Compound & Symmetry & Case & Theory & Result & measured \\
\hline
tetragonal intermetallic HfPt$_{7}$ & I4/mmm & - & LAK & electronic DOS in a window of about ±0.2 eV centered on the Fermi energy 0.833 states/eV per atom & - \\
Hf4ScGaN2 & P-6m2 & - & PET-OMat-S (machine-learned potential) & second-order elastic constant C$_{44}$ 63.57 GPa; polycrystalline Poisson's ratio ν (Hill average) 0.263; longitudinal wave velocity of the polycrystalline aggregate 4.617 km/s; transverse wave speed c$_{T}$ in a polycrystalline solid 2.620 km/s; Debye temperature Θ$_{D}$ from the average sound velocity 339.4 K & - \\
tetragonal intermetallic Pd$_{2}$CuAl & P4/mmm & at the lattice parameters of Pd$_{2}$CuIn & GGA-PBEsol & electronic DOS in a window of about ±0.2 eV centered on the Fermi energy 0.213 states/eV per atom; mean carrier speed at the Fermi energy 5.531 10⁵ m/s & - \\
hexagonal Xe & P6$_{3}$/mmc & under an applied pressure of 1.5 GPa & LDA & theoretical electronic band gap 6.01 eV & Xe (fcc, Fm-3m) at ambient pressure: band gap = 9.3 eV \\
monoclinic CaBiS$_{2}$Br & C2/m & - & HSE & theoretical smallest valence-to-conduction band gap at the same k-point 2.936 eV & - \\
monoclinic CaFeOTe & P2$_{1}$/m & (001) in-plane biaxial strain of +1% & GGA-PBEsol & volume per atom 19.7 Å³/atom & - \\
orthorhombic cobalt gallium germanide (Co$_{3}$Ga$_{2}$Ge) & Cmmm & ferromagnetic (001) sheets with alternating magnetization & GGA-PBEsol & electronic DOS in a window of about ±0.4 eV centered on the Fermi energy 0.720 states/eV per atom; largest atomic spin magnetic moment 0.297 Bohr magnetons; total energy with respect to the ferromagnetically initialised solution 19.13 meV per Co atom & - \\
MgHf3Pt2 & P4/mmm & - & optB88-vdW & theoretical electronic band gap 0.00 eV & - \\
monoclinic barium silver indium oxide (Ba$_{2}$AgIn$_{2}$O$_{6}$) & C2/m & - & r²SCAN & volume per atom 20.0 Å³/atom & - \\
hemusite (Cu$_{6}$SnMoS$_{8}$) & - & under an applied pressure of 2 GPa & GGA-PBEsol & directional harmonic mean hole mass ⟨1/m$_{h}$*⟩⁻¹ 0.380 m₀ & - \\
Al2Ga4SbPAs4 & Cm & - & r²SCAN+rVV10 & ΔH$_{f}$ -0.44 eV atom⁻¹ & - \\
tetragonal intermetallic Hf$_{2}$Ir$_{2}$Zn & P4/mbm & - & r²SCAN & ΔH$_{f}$ -0.75 eV atom⁻¹ & - \\